Simulation summary

At the r2SCAN level, hexagonal Tb$_3$FeGaS$_7$ (space group P6$_3$) shows an effective mass of electrons along the crystallographic c axis of 1.9 m_e.
According to r2SCAN+rVV10, tetragonal Cs$_4$GeS$_4$ (space group P4$_2$/nmc) has a conduction-band effective mass parallel to the ab plane of 0.81 m_e and an effective mass of electrons along the crystallographic c axis of 0.80 m_e.